compound & symmetry & case & functional & result \\
\hline
barium & Im-3m, cubic & substitutional lanthanum (La_{Ba}), 1-in-32 replacement & optB88-vdW & density of states within about 0.4 eV of the Fermi energy 1.107 states/eV per atom \\
Nb2W2S3Se5 & P3m1, trigonal & neutral niobium monovacancy (V_{Nb}) (next to 6 Se), 36-atom host supercell & GFN1-xTB (tight binding) & density of states within about 0.4 eV of the Fermi energy 0.565 states/eV per atom \\
Hf4TiC5 & C2/m, monoclinic & - & DFT-PBEsol & density of states within about 0.4 eV of the Fermi energy 0.154 states/eV per atom \\
VTeSe & - & two-dimensional (2D) nanosheet & DFT-PBE & density of states within about 0.4 eV of the Fermi energy 0.482 states/eV per atom; electron spin polarization in an energy window around EF -17.38 %; maximum site-projected spin moment 0.790 μB \\